Simulation summary

compound; symmetry; system; functional; remark; result
Cd3MgO4; Cmc2_1; -; r2SCAN meta-GGA; -; directionally averaged hole effective mass (harmonic mean) 0.614 m0
MoZrTeO8; P3m1; two-dimensional crystal, 2L; DFT (PBE); doubtful; directionally averaged hole effective mass (harmonic mean) 6.873 m0
Ge3STe2; Cm; -; GLLB-SC; -; directionally averaged hole effective mass (harmonic mean) 0.075 m0
B6N3AsP2; P31m; -; mBJ; -; directionally averaged hole effective mass (harmonic mean) 0.356 m0
tungsten(IV) sulfide; P6_3/mmc; two-dimensional crystal, 4L; PBE+D3(BJ); -; directionally averaged hole effective mass (harmonic mean) 0.630 m0
GaLiAsI; R3m; -; PBE+D3; -; directionally averaged hole effective mass (harmonic mean) 0.156 m0
LiTaO3; R-3c; -; RPBE; -; directionally averaged hole effective mass (harmonic mean) 1.814 m0
Sb4S3Te3; Cm; -; vdW-DF-C09; -; directionally averaged hole effective mass (harmonic mean) 0.235 m0
GaAl3ZnCdO8; R3m; -; DFT (PBEsol); -; "directionally averaged hole effective mass (harmonic mean) 0.997 m0; enthalpy of mixing ΔH_mix from the F-43m end members CdZnGa4O8 and CdZnAl4O8 3.618 meV/atom"
GaAlIn2Te4; P3m1; -; DFT-LDA; doubtful: the gap is so narrow that the bands may be inverted; directionally averaged hole effective mass (harmonic mean) 0.162 m0
CdMgSi2As4; I-4; -; r2SCAN+D3(BJ); -; directionally averaged hole effective mass (harmonic mean) 0.250 m0
Ga2TeSe; P6_3mc; two-dimensional crystal, 1 monolayer; PBE+D3(BJ); -; directionally averaged hole effective mass (harmonic mean) 0.192 m0
In2ScN3; Cc; -; DFT (PBE); doubtful; directionally averaged hole effective mass (harmonic mean) 1.198 m0
Al6SbAs4P; Cm; -; DFT (PBEsol); -; "directionally averaged hole effective mass (harmonic mean) 0.285 m0; G_H 37.03 GPa; aggregate Young's modulus Y (VRH) 94.55 GPa; max. Γ phonon freq. (computed cell) 401.3 1/cm; isotropic Poisson ratio (VRH) 0.277; empirical Vickers hardness estimate 5.591 GPa"
HfBa2Si2O8; P4bm; -; DFT-LDA; doubtful; directionally averaged hole effective mass (harmonic mean) 3.196 m0
NaLiCdSiO4; Pmm2; -; DFT (PBE); doubtful; directionally averaged hole effective mass (harmonic mean) 1.418 m0